crystal; space group; method; result
WSI; F-43m; HSE06+D3; E_form -0.50 eV/atom
Tb2ThNi2; P4/mbm; DFT (r2SCAN); E_form -0.30 eV/atom
LiNbO3-type zinc metastannate(11-20); R3c; band alignment in G0W0 (on r2SCAN's bands); "quasiparticle ionisation energy (IE) from G_0W_0 9.13 eV; G0W0 electron affinity of the most stable surface 5.50 eV"
Sc2ZrNbN4; P4/mmm; DFT (r2SCAN); magnetic moment per atom 0.00 μB per atom
C15 YIr2; Fd-3m; DFT-PBE; magnetic moment per atom 0.00 μB per atom
c-boron nitride(110); -; r2SCAN+rVV10; ionization energy 6.94 eV
TlAcI; P-3m1; vdW-DF-cx; density 7.94 g/cm^3
crystal of GaP with zinc doping of 10^17.1 per cm³, thermally annealed at 500 °C following 700 °C growth at anion share 0.55 under hydrogen at 10^−2 bar; -; HSE (33% exact exchange) defect energies in mass action; "decimal logarithm of the hole number density per cubic centimetre 17.07; log₁₀ of the solute saturation concentration in cm⁻³ 18.75; supersaturation in energy terms -0.621 eV"